Computed values

gaseous BeMe2, name: dimethylberyllium by ωB97M-V//ωB97X-D3(BJ) => cation relaxation energy (E_relaxed − E_neutral geometry) -0.45 eV
HfCl4/α-quartz SiO2(0001) (9.7 F nm⁻²), 0.70 intact molecules per nm² by ωB97M-V//r²SCAN+rVV10 (remark: not checked against measurements) => binding energy to the surface (negative if bound) -0.47 eV
the 180° domain wall on (010) in polar orthorhombic (Pca21) Hf0.375Zr0.625O2, with the tetragonal pattern kept and the polar layers in register, one random arrangement of 216 sites by r²SCAN+rVV10 => mean Zr bond length inside a domain 2.159 angstrom, mean Hf bond length inside a domain 2.146 angstrom, lav(Zr), domain wall 2.177 angstrom, lav(Hf), domain wall 2.161 angstrom
amorphous Ga-Zn mixed oxide with a molar Ga-to-Zn ratio of 1:5, O atom (neighbours Zn at 1.82 Å (which has 3 O), Zn at 2.00 Å (4 O), Zn at 2.06 Å (4 O), Zn at 2.16 Å (4 O); 2.46 Å from the defect) at an O vacancy (charge +2; the missing O was bonded to 4 Zn; nearest metals Zn at 2.1 Å, Zn at 2.3 Å, Zn at 2.3 Å, Zn at 2.4 Å and Zn at 2.9 Å) by r²SCAN ΔSCF (remark: not checked against measurements; a learned potential made the glass; without the cell's charged background, about 0.2 eV higher per unit of positive charge) => O 1s core-level binding energy shift relative to the O average in the defect-free film 0.25 eV
amorphous Ta2O5 with 4.7 OH per nm², H2O adsorbed on a full inhibitor layer of butanethiol (bound by BuSH + OH* → C4H9S* + H2O; 3.1 per nm²), 1.27 nm² cell, gas at 10 Pa by transition-state theory on r²SCAN+rVV10 (remark: this method missed its lab check on layers' densities and losses; one patch of a glass that a learned potential made; the slab has a lower form) => log10 of the equilibrium fractional coverage by the intact molecule at 250 °C, ignoring reactions -3.9
decomposition of adsorbed SiN(C(CH3)(NCH3))(CH3) to adsorbed Me-amd and an adsorbed silicon atom on Ir(111), Me-amd: N,N'-dimethylacetamidinate by harmonic transition-state theory on rev-vdW-DF2 (remark: this method missed its lab check on barriers) => log10(kf/s⁻¹) at 200 °C 11.6, log10(kf/s⁻¹) at 300 °C 11.8, log10(kf/s⁻¹) at 400 °C 11.9, log10 of the reverse rate constant in s⁻¹ at 300 °C, per site at unit coverages 8.5
monoclinic HfO2 [P21/c], B on Hf's site, in its lowest form at each charge by r²SCAN (remark: the supercell may bias an open shell's anisotropy; not checked against measurements) => slope of the defect formation energy versus biaxial strain in the (001) plane (tensile positive) for charge state 0 17 meV/%, slope of defect formation energy vs. axial tensile strain, uniaxial stress in the [100] direction, q = 0 -27 meV/%
clean RuAl(110) surface, etch step Cl2(g) → 2 Cl (each on 1 Al and 2 Ru) (Cl2 breaking its Cl-Cl bond), simulation cell with a 1.00 nm² cross-section parallel to the surface by RPBE//r²SCAN+rVV10 (remark: not checked against measurements; its electronic state is in doubt; r2SCAN+rVV10's magnetism here may be an artefact) => energy of reaction, separated reactants to product -3.50 eV
an O vacancy in amorphous In-Ga-Zn oxide (In:Ga:Zn = 2:3:1), 174-atom sample no. 7, Fermi level at the conduction band minimum, against ½O2 by HSE (remark: a learned potential made the glass; not checked against measurements) => min. E_f over sites (charge state +2) 1.99 eV, min. E_f over sites (charge state 0) 2.53 eV
amorphous InGaZnO4 (cooled at 270 K/ps), O atom (bonded to 1 In, 1 Ga and 1 Zn at 1.82 to 2.15 Å), defect-free, quenched sample 2 by r²SCAN with semicore states (remark: such values missed their lab check; a learned potential made the glass; the sign means little, as η is near 1) => oxygen-17 quadrupolar coupling C_Q -4.03 MHz
gaseous Mg(NH2)(NEtMe)⁺, doublet, cation of: amido(ethylmethylamido)magnesium by ωB97X-D3(BJ) => Hirshfeld charge of the magnesium atom 0.76 e, sum of Hirshfeld atomic charges in the amido ligand -0.29 e, q_Hirshfeld(NEtMe) 0.53 e, Hirshfeld atomic spin population of magnesium 0.03, spin population of the amido fragment from Hirshfeld analysis 0.01, Hirshfeld spin population (Nα − Nβ) of the N(Et)Me group 0.97
electron-impact cracking of AlCl(NH2)2 gas to Al(NH2)2⁺ + Cl + 2e⁻ by PBE0-D3(BJ)//ωB97X-D3(BJ) (remark: not checked against measurements) => thermochemical threshold Eth(0 K) 11.83 eV
splitting of an adsorbed CN species into atomic C and atomic N, both adsorbed on Ru(10-11) by RPBE//rev-vdW-DF2 (remark: not checked against measurements) => ΔrE for separately adsorbed species -0.79 eV
Mo2N [I41/amd, no. 141], unsupported (001) film with a thickness of 0.79 nm, made, 12 atomic layers, 300 K, current along the less conductive in-plane <100> axis by RPBE on rescaled r²SCAN geometries (remark: not checked against measurements) => ballistic Landauer conductance per unit width at μ − EF = -0.2 eV 6.71 G₀/nm, ballistic Landauer conductance per unit width at μ − EF = -0.1 eV 5.51 G₀/nm, ballistic Landauer conductance per unit width at μ − EF = +0.1 eV 4.37 G₀/nm, ballistic Landauer conductance per unit width at μ − EF = +0.2 eV 5.13 G₀/nm
2H-MoS2 [P63/mmc], N on S's site next to P on S's site, 2H polytype, at the measured lattice, charge 0 by r²SCAN (remark: such values missed their lab check, which had only other elements) => initial-state chemical shift of the Mo 3d binding energy with respect to the defect-free host, averaged over 3 atoms located 1.9 Å from the center of the defect -0.11 eV, initial-state chemical shift of the S 2p binding energy with respect to the defect-free host, averaged over 6 atoms located 3.4 Å from the center of the defect -0.04 eV, initial-state chemical shift of the S 2p binding energy with respect to the defect-free host, averaged over 5 atoms located 3.7 Å from the center of the defect 0.01 eV, initial-state chemical shift of the Mo 3d binding energy with respect to the defect-free host, averaged over 5 atoms located 4.9 Å from the center of the defect -0.08 eV
decomposition of SiF3CH3* into CH3* + SiF3* on the Si-terminated (021) facet of TiSi2 in the C49 structure (cell axes a < c < b) by r²SCAN+rVV10//rev-vdW-DF2 (remark: not checked against measurements) => ΔrE for separately adsorbed species -0.73 eV
8-formula-unit perovskite CaTiO3 cell containing 1 Al in place of Ti and 1 H on interstitial sites, most favorable arrangement found, cell and ions relaxed, space group P1, pseudo-cubic axes with a ≤ b ≤ c, monodomain fixed-strain response at 0 K by GGA-PBEsol (remark: the same calculation in r2SCAN+rVV10 missed its lab check; the cell is polar, so this may be a frozen ferroelectric's response; r2SCAN+rVV10 overestimates undoped CaTiO3's permittivity) => effective dielectric constant along the b axis over a ±1 MV/cm field range 122, induced polarisation along the b axis at 1 MV/cm, in the stiffer sense 9.47 μC/cm2, energy storage density at 1 MV/cm along b, in the stiffer direction 3.86 J/cm³, b-axis polarization induced by a 1 MV/cm field of the softer polarity 11.98 μC/cm2, b-axis energy storage density (ESD) at 1 MV/cm in the softer sense 5.43 J/cm³
reaction FeBr2(CO)2(g) + e⁻ → FeBr(CO)2(g) + Br⁻(g) by ωB97M-V//ωB97X-D3(BJ) (remark: not checked against measurements; a ground state's spin is unsure) => thermochemical threshold Eth(0 K) -0.46 eV
gas-phase reaction Al2Cl6 → 2 AlCl3 by RPBE//PBE0-D3(BJ) (remark: not checked against measurements) => ΔH_diss(298 K) 82.5 kJ/mol
amorphous Si3N4 with 4.3 NH2 and 4.3 NH per nm², Mo(CO)6 adsorbed on a full inhibitor layer of 1,2,4-triazole (bound by triazole + NH2* → C2H2N3* + NH3; 3.4 per nm²), less one molecule per cell,, 1.16 nm² cell by optB88-vdW//r²SCAN+rVV10 (remark: not checked against measurements; one patch of a glass that a learned potential made; the slab has a lower form) => adsorption energy of the intact molecule, negative when bound -0.87 eV
amorphous In-Ga-Zn-O (In:Ga:Zn = 1:4:1), Ga atom (with a share of the trapped electrons; neighbours O at 1.91, 1.98, 2.00 and 2.13 Å; nearest metal Ga at 2.67 Å; 1.66 Å from the defect) at an O vacancy (charge 0; the missing O was bonded to 1 In and 2 Ga; nearest metals Ga at 1.3 Å, Ga at 1.7 Å, In at 2.5 Å, Ga at 3.1 Å and Ga at 3.4 Å) by HSE06 ΔSCF on r²SCAN geometries (remark: not checked against measurements; a learned potential made the glass) => Ga 2p core-level binding energy shift relative to the Ga average in the defect-free film -0.25 eV
hexagonal BN, substitutional C impurity at the B site, at the measured lattice, charge 0, spin 1/2, about C3v symmetry, nucleus: B with 3 N at 1.44 to 1.45 Å, 2.49 Å from the atom with the most spin, mean of 6 alike by r²SCAN on HSE06 geometries => boron-11 quadrupole coupling constant (QCC) 3.48 MHz, integrated spin magnetization in the atom's Voronoi volume 0.034 electrons
MoSi2(10-11) surface reaction N(CH3)2* → CH3NCH2* + H* (hexagonal crystal structure, Si-terminated slab) by harmonic transition-state theory on RPBE//rev-vdW-DF2 => log10(kf/s⁻¹) at 200 °C 2.7, log10(kf/s⁻¹) at 300 °C 4.5, log10(kf/s⁻¹) at 400 °C 5.8, log10 of the reverse rate constant in s⁻¹ at 300 °C, per site at unit coverages 5.2
amorphous In-Ga-Zn-O (In:Ga:Zn = 1:2:1), O atom (neighbours Ga at 1.83 Å (which has 4 O), Ga at 1.85 Å (3 O); 2.67 Å from the defect) at interstitial H (charge -1; as H on metal; nearest metals Ga at 1.5 Å, Ga at 2.7 Å, In at 2.8 Å, Ga at 3.0 Å and Ga at 3.0 Å) by HSE06 ΔSCF on r²SCAN geometries (remark: not checked against measurements; a learned potential made the glass; usually not the lowest form at this charge; includes a lasting rearrangement of the glass; without the cell's charged background, about 0.2 eV higher per unit of positive charge) => O 1s core-level binding energy shift relative to the O average in the defect-free film -0.72 eV
bare Cu(111) surface, reaction [C5H7O2]* + Hf(NEtMe)4 → NEtMe* + [C5H7O2]Hf(NEtMe)3* (Hf(NEtMe)4 = tetrakis(ethylmethylamido)hafnium) at a full inhibitor layer of acetylacetone (enol) (bound by Hacac → C5H7O2* + ½ H2; 2.7 per nm²), at a gas pressure of 10 Pa, in a 1.48 nm² simulation cell by transition-state theory on rev-vdW-DF2//r²SCAN+rVV10 (remark: not checked against measurements; from a constrained structure, not a true saddle; the product can fall back, so it assumes a further step that takes 1 s; with estimated vibrations) => log10 of the site-normalized net reaction rate in s⁻¹ at 150 °C, with competing channels neglected -12.8, log10 of the site-normalized net reaction rate in s⁻¹ at 250 °C, with competing channels neglected -13.6, log10 of the site-normalized net reaction rate in s⁻¹ at 350 °C, with competing channels neglected -14.0
Al [Fm-3m, no. 225], (111) cleavage through a layer of substitutional Ga on Al sites, 1 Ga per 4 primitive in-plane unit cells (planar density 3.63 × 10¹⁴ cm⁻²), electrically neutral cell, fracture plane between layers initially 2.30 Å apart by PBEsol on rescaled r²SCAN geometries (remark: not checked against measurements) => relaxed W_sep (total for the two surfaces) 1.838 J m⁻²
OH-terminated amorphous TiO2 (4.1 OH nm⁻²), H2 adsorbed on a full inhibitor layer of butylphosphonic acid (bound by BuPO3H2 + OH* → PC4H10O3* + H2O; 3.4 per nm²), at a gas pressure of 10 Pa, in a 1.46 nm² simulation cell by transition-state theory on rev-vdW-DF2//r²SCAN+rVV10 (remark: r2SCAN+rVV10 missed its lab check on layers' densities and losses; one patch of a glass that a learned potential made) => log10 of the equilibrium fractional coverage by the intact molecule at 250 °C, ignoring reactions -6.8
PdAl [P213], Al vacancy by RPBE + dilute-defect thermodynamics (remark: not checked against measurements) => effective E_f of the defect in stoichiometric material at low T 1.60 eV
isolated Be⁰–Pb⁰ atom pair, lowest electronic state found, relative to the separated-atom limit by scalar-relativistic CCSD(T) (remark: not checked against measurements) => interaction energy at a separation of 0.3 Å 2165.1 eV, interaction energy at a separation of 0.35 Å 1484.2 eV, interaction energy at a separation of 0.4 Å 1046.3 eV, interaction energy at a separation of 0.45 Å 759.9 eV, interaction energy at a separation of 0.5 Å 567.6 eV, interaction energy at a separation of 0.6 Å 337.8 eV
MFM capacitor at V = 0 (film: Pca21 Hf0.5Zr0.5O2 (001), both electrodes: TiN (111) with Ti termination), 8 cation planes thick, ordered alloy, rock-salt TiN strained to fit the film, abrupt single-domain model, polarization counted from cubic fluorite, polarized from bottom to top, with one O vacancy between cation planes 5 and 6 from the bottom, on a site that is fourfold in the bulk, one per 79 Å², neutral cell by r²SCAN+rVV10 (remark: not checked against measurements; the film became distorted at an interface) => distance between the vacant site and its nearest Zr neighbour in the relaxed structure 2.13 angstrom, distance between the vacant site and its nearest O neighbour in the relaxed structure 2.41 angstrom, distance between the vacant site and its nearest Hf neighbour in the relaxed structure 2.21 angstrom
amorphous In-Ga-Zn-O (In:Ga:Zn = 1:3:6), metal with a share of the trapped electrons at interstitial H (charge -1; with two electrons trapped on metals) by HSE06 on r²SCAN geometries (remark: such values missed their lab check; a learned potential made the glass; some sites include a lasting rearrangement of the glass; most sites are probably less stable than at charge +1) => magnitude of the ⁷¹Ga quadrupole coupling constant C_Q, averaged over 5 sites where the metal is Ga 22.1 MHz, minimum magnitude of C_Q(⁷¹Ga) over 5 such Ga sites 17.8 MHz, max abs(C_Q) of ⁷¹Ga for 5 sites with Ga as that atom 25.6 MHz, SD (1σ) of absolute ⁷¹Ga C_Q values (5 Ga sites) 3.2 MHz
bare Mo(110) surface, reaction [CH3O3S]* + MoCl5 → Cl* + [CH3O3S]MoCl4* at a full inhibitor layer of methanesulfonic acid (bound by MeSO3H → CH3SO3* + ½ H2; 5.9 per nm²), cell footprint 1.54 nm² by r²SCAN+rVV10 (remark: not checked against measurements; from a constrained structure, not a true saddle; includes a rearrangement of the surface; the adsorbed precursor is ionized, so this holds only at about one per cell; the top may be a constrained point on the way into the layer) => ETS − EIS, with the adsorbed state as initial state (IS) 1.01 eV